First-principles data

compound; symmetry; experimental value; functional; result
orthorhombic SrCa3Pd; Aem2, No. 39; -; r²SCAN; "ρ 2.86 g/cm³; energy relative to competing phases 94 meV/atom; cohesive energy 2.67 eV/atom; Fermi-level density of states 0.53 per eV per atom"
AgHgSBr; Pmma; AgHgSBr (orthorhombic): density = 6.59 g/cm³ (X-ray density); r²SCAN+rVV10; "ρ 6.70 g/cm³; cohesive energy 2.47 eV/atom"
monoclinic Li3(N3)Br2; C2/m, No. 12; -; r²SCAN; ρ 2.59 g/cm³
orthorhombic HfS2 (hafnium disulfide); Pnma, No. 62; HfS2 (P-3m1): density = 6.03 g/cm³; r²SCAN+rVV10; "ρ 7.61 g/cm³; energy relative to competing phases 193 meV/atom; cohesive energy 5.89 eV/atom"
tetragonal Rb2SeBr4; P4/mmm, No. 123; -; r²SCAN+rVV10; "ρ 3.68 g/cm³; energy relative to competing phases 41 meV/atom; cohesive energy 2.68 eV/atom"
rhombohedral Tl2LuSbS4; R-3m, No. 166; -; r²SCAN; "ρ 6.77 g/cm³; cohesive energy 3.88 eV/atom"
rhombohedral TlTi2SbS4; R-3m, No. 166; -; r²SCAN; "ρ 5.23 g/cm³; cohesive energy 4.33 eV/atom; Fermi-level density of states 0.712 per eV per atom"
tetragonal YBrF; P4/nmm, No. 129; -; optB86b-vdW; "ρ 5.33 g/cm³; energy relative to competing phases 280 meV/atom; Fermi-level density of states 0.61 per eV per atom"
tetragonal Ba7Mg; P4/mmm, No. 123; -; r²SCAN; "ρ 3.33 g/cm³; cohesive energy 2.02 eV/atom; Fermi-level density of states 0.83 per eV per atom"
cubic Cs2NaBi; F-43m, No. 216; -; r²SCAN+rVV10; "ρ 4.98 g/cm³; energy relative to competing phases 35 meV/atom; cohesive energy 1.80 eV/atom"
Li6AlSn; P4/mmm; -; r²SCAN; "ρ 2.23 g/cm³; energy relative to competing phases 75 meV/atom; cohesive energy 2.28 eV/atom; Fermi-level density of states 0.35 per eV per atom"
1T-MoS2; P-3m1; MoS2 (molybdenite, P63/mmc): density = 5.06 g/cm³; GGA-PBEsol; "ρ 5.08 g/cm³; Fermi-level density of states 0.41 per eV per atom"
cubic BaPdTe; P2_13, No. 198; -; r²SCAN; "ρ 6.72 g/cm³; energy relative to competing phases 222 meV/atom; cohesive energy 4.00 eV/atom"
tetragonal Hg4CdSe5; I-4m2, No. 119; -; r²SCAN+rVV10; "ρ 7.53 g/cm³; energy relative to competing phases 21 meV/atom; cohesive energy 2.11 eV/atom; Fermi-level density of states 0.00 per eV per atom"
monoclinic NbWO2Cl4; C2/m, No. 12; -; r²SCAN+rVV10; "ρ 4.81 g/cm³; energy relative to competing phases 10 meV/atom; cohesive energy 5.10 eV/atom; Fermi-level density of states 0.24 per eV per atom"
tetragonal CaBiO2Br; I4mm, No. 107; -; r²SCAN+rVV10; "ρ 6.22 g/cm³; energy relative to competing phases 6 meV/atom; cohesive energy 4.55 eV/atom"
tetragonal PbLaO2Cl; I4mm, No. 107; -; r²SCAN; "ρ 6.52 g/cm³; energy relative to competing phases 29 meV/atom; cohesive energy 5.32 eV/atom"
Na2NiRuAs2; P21/m; -; r²SCAN; "ρ 5.39 g/cm³; energy relative to competing phases 15 meV/atom; cohesive energy 3.59 eV/atom; Fermi-level density of states 0.40 per eV per atom"
orthorhombic Ba2MgP2; Ibam, No. 72; -; r²SCAN+rVV10; "ρ 4.04 g/cm³; energy relative to competing phases -18 meV/atom; cohesive energy 3.89 eV/atom"
HfBO; P-3m1; -; r²SCAN+rVV10; "ρ 9.66 g/cm³; energy relative to competing phases 388 meV/atom; cohesive energy 7.37 eV/atom; Fermi-level density of states 0.17 per eV per atom"
monoclinic Li3Cu4Se4; C2/m, No. 12; -; r²SCAN+rVV10; "ρ 5.38 g/cm³; cohesive energy 3.59 eV/atom; Fermi-level density of states 0.324 per eV per atom"
cubic Li6Pt7Al16; Fm-3m, No. 225; -; r²SCAN; "ρ 6.74 g/cm³; energy relative to competing phases 29 meV/atom; cohesive energy 4.49 eV/atom; Fermi-level density of states 0.19 per eV per atom"
Li5NbSi2O9; P1; -; r²SCAN; "ρ 2.88 g/cm³; energy relative to competing phases 111 meV/atom; cohesive energy 5.54 eV/atom"
tetragonal Sr3Hg2; P4/mbm, No. 127; -; r²SCAN; "ρ 6.06 g/cm³; energy relative to competing phases 5 meV/atom; cohesive energy 1.74 eV/atom; Fermi-level density of states 0.79 per eV per atom"
hexagonal ScCu2Ga3; P6/mmm, No. 191; -; r²SCAN; "ρ 6.89 g/cm³; cohesive energy 3.70 eV/atom; Fermi-level density of states 0.278 per eV per atom"
rhombohedral CsSbSe2; R-3m, No. 166; CsSbSe2 (P21/c): density = 4.92 g/cm³ (direct density measurement); r²SCAN+rVV10; "ρ 5.32 g/cm³; energy relative to competing phases 68 meV/atom; cohesive energy 3.02 eV/atom"
orthorhombic (HCl)(HI)2; Cmc2_1, No. 36; -; r²SCAN+rVV10; "ρ 3.20 g/cm³; cohesive energy 2.07 eV/atom"
KSb4O6Br; P6/mmm; -; r²SCAN+rVV10; "ρ 4.46 g/cm³; energy relative to competing phases 82 meV/atom; cohesive energy 4.01 eV/atom"
BaSiF6; R-3m; density = 4.279 g/cm³ (288 K); r²SCAN; "ρ 4.44 g/cm³; energy relative to competing phases -159 meV/atom; cohesive energy 5.34 eV/atom"
tetragonal LuSiS; P4/nmm, No. 129; -; r²SCAN; "ρ 6.88 g/cm³; energy relative to competing phases 108 meV/atom; cohesive energy 5.36 eV/atom; Fermi-level density of states 0.27 per eV per atom"
hexagonal NbS (niobium monosulfide); P-6m2, No. 187; -; r²SCAN; "ρ 6.65 g/cm³; energy relative to competing phases 73 meV/atom; cohesive energy 5.77 eV/atom; Fermi-level density of states 0.73 per eV per atom"
CoNiBe2; P4/mmm; -; r²SCAN; "ρ 6.58 g/cm³; cohesive energy 4.59 eV/atom; Fermi-level density of states 0.42 per eV per atom"